DFT results

CoIn4 [Im-3m] was studied in r2SCAN, where its calculated energy gap equals 0.00 eV.
W₃Bi₁₇O₃₄ [P1, #1] was studied in r2SCAN+U+rVV10, where its calculated energy gap equals 1.67 eV.
Within r2SCAN, spinel cadmium indate [Fd3̄m, #227] is found to have a calculated energy gap of 1.57 eV.
Li₂NiC₂O₆ [P2₁/c, #14] was studied in HSE06, where its calculated energy gap equals 5.29 eV.
Within r2SCAN, lead (Pb) [Fm3̄m, #225] is found to have a calculated energy gap of 0.00 eV. Experiment gives Pb (Fm-3m) a band gap of 0 eV (a metal, no gap).
Within r2SCAN, Ta₂TiB₄ [Immm, #71] is found to have a calculated energy gap of 0.00 eV.
potassium monofluorophosphate (K₂PO₃F) [Pnma, #62] was studied in HSE06, where its calculated energy gap equals 6.41 eV.
Within HSE06+D3, Li₂B₂Se₅ [Cmcm, #63] is found to have a calculated energy gap of 2.82 eV.
Within HSE06 with spin-orbit coupling, ordered Mg₀.₂₅Hg₀.₅Cd₀.₂₅Te [I4̄2m, #121] is found to have a calculated energy gap of 0.82 eV.
Within G0W0 with spin-orbit coupling, GaScO₃ [C2/m, #12] is found to have a calculated energy gap of 6.05 eV.
Within HSE06, In3AlN4 [Cm] is found to have a calculated energy gap of 1.47 eV.
strontium selenate (SrSeO₄) [I4₁/a, #88] was studied in HSE06, where its calculated energy gap equals 5.87 eV.